DFT results

formula	space group	system	theory	remark	substitution energy [eV]
BaAs2O6	C2/c	Ge substituting for As (6-fold site), 1 in 8	MACE-MPA-0+D3(BJ) (machine-learned potential)	-	-0.3
Zn₄SnGeO₈	I4̄m2, No. 119	Zn-site Al (Al_Zn), 1 in 8	r²SCAN	-	-2.8
β-arsenic(III) telluride	-	As-site Cd (Cd_As), 1 in 14	vdW-DF-cx	doubtful: it includes the strain energy of another functional's geometry	-0.2
Cd3Zn4S3Te4	R3m	Bi substituting for S (site 2 of 3), 1 in 9	WC	doubtful: it includes the strain energy of another functional's geometry	2.7
Nb₂Se₃Te	P6̄m2, No. 187	Te-site Cl (Cl_Te), 1 in 6	rVV10	-	-1.7
Sn3Se4	-	Bi substituting for Sn (site 1 of 2) in a sheet, 1 in 12	r2SCAN+SOC	doubtful: the cells may differ in a second way, such as a distortion that only some of them made, so their differences needn't come from the stated change	0.2
Sb₂AsS₂	C2/m, No. 12	Sb-site Fe (Fe_Sb) (3-fold site), 1 in 12	rVV10	-	1.8
Y₂BiO₂	I4/mmm, No. 139	Y-site Re (Re_Y), 1 in 10	r2SCAN+D3(BJ)-ATM	-	8.8
NbIr	P4/mmm	Na substituting for Ir, 1 in 16	PET-OMAD-S (machine-learned potential)	-	3.5
stephanite (Ag₅SbS₄)	-	Sb-site Mg (Mg_Sb), 1 in 4	BEEF-vdW	doubtful: it includes the strain energy of another functional's geometry	-0.9
Bi₄As₂Se₃	P3̄m1, No. 164	As-site Si (Si_As), 1 in 8	r2SCAN+D3(BJ)	doubtful	1.5
HgZnC₄N₄S₄	P1, No. 1	S-site Te (Te_S), 1 in 8	vdW-DF3-opt1	doubtful: it relaxed to a cell whose proportions differ from the given one's by over 8%	1.0